Simulation summary

- LaY₂Sn (P4mm): DFT (PBEsol) transverse speed of sound in a polycrystal 1.998 km/s, elastic Debye temperature 215.3 K
- Sr₂Bi₂O₇ (Imma), ε_biax = +1% in the (010) plane, all other strains zero: MACE-MPA-0 (machine-learned potential) (remark: without LO-TO splitting) highest zone-center phonon frequency 619 cm⁻¹